Calculated properties

Q: What does r²SCAN give for O/Ru₂Al₃(110), Os₂Al₃-type substrate, O coverage of 7.7 atoms/nm² after random deposition and anneal (mean of 2 samples, 155 Å² surface cell)?
A: The average Al–O bond length between deposited atoms and the substrate is 1.79 Å and the average Ru–O bond length between deposited atoms and the substrate is 2.17 Å.

Task: estimate the r²SCAN result for the Al-terminated (100) surface of CsCl-type NiAl with one O adatom per supercell (131 Å² surface cell).
Answer: average Al–O bond length between deposited atoms and the substrate 1.75 Å

Task: estimate the r²SCAN result for CsCl-structured RhAl(110) with a thin SiO₂ capping layer made by melt-quenching (layer of 39 atoms per nm², mean of 2 samples, 100 Å² surface cell) (remark: a learned potential made the layer).
Answer: average Al–O bond length between deposited atoms and the substrate 1.87 Å, average Rh–O bond length between deposited atoms and the substrate 2.39 Å and average Rh–Si bond length between deposited atoms and the substrate 2.27 Å

Q: What does r²SCAN give for Al-terminated C2/m CuAl(001) with 8.2 O atoms per nm², deposited at random and annealed (mean of 2 samples, cut with its top layer 0.22 Å above the next (Al) layer, termination variant 1, 146 Å² surface cell, cell with β = 125°) (remark: the bare face reconstructs in this cell)?
A: The average Al–O bond length between deposited atoms and the substrate is 1.81 Å.